* Sn2Pb2GeSTe4 (space group Imm2, orthorhombic), +1% biaxial strain in the (001) plane, other dimensions held: DFT-r2SCAN average nearest-neighbor distance 2.904 Å, shortest bond length from Te to its first coordination sphere 2.992 Å, distance from Te to its farthest first-shell neighbor 3.485 Å
* ordered Sc4.5Al1.5N (space group P-3m1, trigonal), +3% biaxial strain in the (0001) plane, other dimensions held: DFT-r2SCAN average nearest-neighbor distance 2.424 Å, shortest bond length from Sc to its first coordination sphere 2.217 Å, distance from Sc to its farthest first-shell neighbor 2.243 Å
* HfNbAg (space group I4mm), on the lattice of HfZrAg: DFT-PBEsol average nearest-neighbor distance 2.975 Å, average of the 12 shortest interatomic distances from the Nb site 3.058 Å
* AgSnGaF6 (space group P3, trigonal), on the lattice of InSnGaF6: rev-vdW-DF2 average nearest-neighbor distance 2.049 Å, average of the 9 shortest interatomic distances from the Ag site 2.948 Å
* AgCu2GaTe4 (space group I-42m), +2% biaxial strain in the (001) plane, other dimensions held: DFT-r2SCAN average nearest-neighbor distance 2.621 Å, shortest bond length from Te to its first coordination sphere 2.589 Å, distance from Te to its farthest first-shell neighbor 2.770 Å
* Hf2Nb2WC5 (space group R3m, rhombohedral), +1.6% biaxial strain in the (0001) plane, other dimensions held: DFT-r2SCAN average nearest-neighbor distance 2.268 Å, shortest bond length from C to its first coordination sphere 2.228 Å, distance from C to its farthest first-shell neighbor 2.325 Å
* famatinite-type In3GaAs4 (space group I-42m), +3% uniaxial strain along [001], other dimensions held: DFT-r2SCAN average nearest-neighbor distance 2.562 Å, shortest bond length from Ga to its first coordination sphere 2.499 Å, distance from Ga to its farthest first-shell neighbor 2.499 Å
* PdInSn (space group R3m, rhombohedral), on the lattice of AgInSn: DFT-r2SCAN average nearest-neighbor distance 2.815 Å, average of the 12 shortest interatomic distances from the Pd site 3.079 Å
* monoclinic SrBiO3, +0.75% shear strain between [100] and [010]: DFT-HSE06 average nearest-neighbor distance 2.211 Å, shortest bond length from Bi to its first coordination sphere 2.103 Å, distance from Bi to its farthest first-shell neighbor 2.339 Å
* LaIr2Sn2 (space group I4/mmm, tetragonal), on the lattice of LaIr2Ga2: DFT-r2SCAN average nearest-neighbor distance 2.662 Å, average of the 5 shortest interatomic distances from the Sn site 2.508 Å
* YAu4Ag2 (space group I4/mmm), +2% biaxial strain in the (001) plane, other dimensions held: DFT-r2SCAN average nearest-neighbor distance 2.840 Å, shortest bond length from Au to its first coordination sphere 2.852 Å, distance from Au to its farthest first-shell neighbor 3.354 Å
* BaSrZr2O6 (space group Amm2, orthorhombic), +2% biaxial strain in the (100) plane, other dimensions held: DFT-PBEsol average nearest-neighbor distance 2.204 Å, shortest bond length from Ba to its first coordination sphere 2.858 Å, distance from Ba to its farthest first-shell neighbor 3.154 Å
* Ga7AlTe3Se5 (space group P3m1), +1.5% biaxial strain in the (0001) plane, other dimensions held: r2SCAN+D3(BJ) average nearest-neighbor distance 2.500 Å, shortest bond length from Te to its first coordination sphere 2.624 Å, distance from Te to its farthest first-shell neighbor 2.628 Å
* WTi2Al3 (space group Amm2, orthorhombic), on the lattice of WTi2Si3: DFT-r2SCAN average nearest-neighbor distance 2.622 Å, mean first-shell distance ⟨R⟩ for the Al site 2.722 Å
* C14H14N4O4 (space group P-1, triclinic), +3% biaxial strain in the (001) plane, other dimensions held: r2SCAN+D3(BJ) average nearest-neighbor distance 1.133 Å, shortest bond length from N to its first coordination sphere 1.253 Å, distance from N to its farthest first-shell neighbor 1.421 Å
* CuMoO4-III, +2% biaxial strain in the (001) plane, other dimensions held: DFT-r2SCAN average nearest-neighbor distance 1.847 Å, shortest bond length from Cu to its first coordination sphere 1.955 Å, distance from Cu to its farthest first-shell neighbor 2.004 Å